Simulation summary

We ran HSE06 on CdSrCs2Br6 in #225 and found that its mass density is 4.077 g/cm³, its mean nearest-neighbour distance is 3.060 Å, its unit-cell parameter a is 11.55 Å and its mean bond length between the Sr site and its 6 nearest neighbours is 2.997 Å.
When Pt2MoWTa4 in #38 is calculated with r2SCAN, the mass density is 17.26 g/cm³, the mean nearest-neighbour distance is 2.747 Å, the unit-cell parameter a is 3.282 Å, the cell length b is 6.186 Å, the c-axis length is 13.21 Å and the mean bond length between the Pt site and its 8 nearest neighbours is 2.799 Å.
When MoCoN2 in #186 is calculated with PBEsol, the mass density is 7.877 g/cm³, the mean nearest-neighbour distance is 1.930 Å, the unit-cell parameter a is 2.824 Å, the c-axis length is 11.16 Å and the mean bond length between the Co site and its 4 nearest neighbours is 1.939 Å.
We ran r2SCAN on Ga3Al2P4N in R3m and found that its mass density is 3.585 g/cm³, its mean nearest-neighbour distance is 2.239 Å, its unit-cell parameter a is 3.745 Å, its c-axis length is 45.89 Å and its mean bond length between the N site and its 4 nearest neighbours is 2.157 Å.
When Al2GaP2N in #44 is calculated with r2SCAN, the mass density is 3.297 g/cm³, the mean nearest-neighbour distance is 2.167 Å, the unit-cell parameter a is 3.610 Å, the cell length b is 3.668 Å, the c-axis length is 15.18 Å and the mean bond length between the N site and its 4 nearest neighbours is 2.047 Å.
When Na2MoOBr5 in I4mm is calculated with HSE06 (remark: not the ground state), the mass density is 2.843 g/cm³, the mean nearest-neighbour distance is 2.463 Å, the unit-cell parameter a is 7.531 Å and the mean bond length between the Na site and its 12 nearest neighbours is 3.894 Å.
We ran r2SCAN on NbSi2C3 in #186 and found that its mass density is 4.404 g/cm³, its mean nearest-neighbour distance is 1.929 Å, its unit-cell parameter a is 3.156 Å, its c-axis length is 16.18 Å and its mean bond length between the Nb site and its 4 nearest neighbours is 2.079 Å.
When Cu2BaTe2 in #164 is calculated with HSE06, the mass density is 6.243 g/cm³, the mean nearest-neighbour distance is 2.832 Å, the unit-cell parameter a is 4.532 Å, the c-axis length is 7.769 Å and the mean bond length between the Ba site and its 12 nearest neighbours is 3.633 Å.